Calculated properties

crystal & case & theory & remark & IR band strength gained per cell, quoted for a single line with the same peak height [km/mol] \\
\hline
OH-terminated α-cristobalite SiO2(101) with 4.9 single Si-OH groups per nm² & gain peak (mostly the umbrella of CH3 bonded to Al) in the infrared difference spectrum (after less before, reacting groups only, field normal to the surface, 20 cm-1 line width) of the step Hf-O-H* + AlMe3 → Hf-O-AlMe2* + CH4 (earlier: HfCl4 binds at O-H and loses Cl as HCl, then H2O replaces the grafted group's Cl with OH, releasing HCl (three times)), cell area 1.6 nm² & r2SCAN+rVV10 & not checked against measurements; the product may have lower forms & 24 \\